crystal, space group, system, functional, remark, density of states within about 0.4 eV of the Fermi energy [states/eV per atom]
orthorhombic YRhPt, "Imma, No. 74", "neutral missing Y atom, 36-atom cell", BEEF-vdW, -, 0.745
orthorhombic Ir2NiCu2Al3, "Cmm2, No. 35", -, hybrid DFT (HSE06), -, 0.346
LaNi3Cu2, P6/mmm, "neutral La interstitial, 36-atom cell", hybrid DFT (HSE06), -, 0.311
tetragonal Cs2NbClI5, "I4mm, No. 107", "neutral missing Cl atom, 36-atom cell", DFT-PBEsol, -, 0.787
tetragonal Cs2PdCuCl6, "I4/mmm, No. 139", "Cl-site Br (next to 1 Cu), 1 in 24", optPBE-vdW, -, 0.294
rhombohedral Ge7C, "R3m, No. 160", "neutral missing Ge atom (site 1 of 3), under -1.6% of biaxial strain in the (111) plane, 32-atom cell", GFN1-xTB (tight binding), doubtful: it relaxed to a cell whose proportions differ from the given one's by over 8%, 0.432
CaCdZn2, P21/m, -, DFT-PBEsol, -, 0.521
β-Ti3Au, Pm-3n, "Cd substituting for Au, 1 in 16", hybrid DFT (HSE06), -, 0.615
Ti2RhC, R-3m, "N substituting for C, 1 in 7", r2SCAN+SOC, -, 0.613
tetragonal HfWTi2O8, "P-4m2, No. 115", "O-site N (next to 1 Ti and 2 W), 12.5% N", DFT-PBEsol, -, 0.383
hexagonal NbSe2 (niobium(IV) selenide), "P6_3/mmc, No. 194", "Nb-site Ir (site 2 of 2), 1 in 12", r2SCAN+D3(BJ), -, 0.581
hexagonal Nb4WC2N3, "P-6m2, No. 187", "neutral Nb-on-W antisite defect, 40-atom cell", r2SCAN+SOC, -, 0.320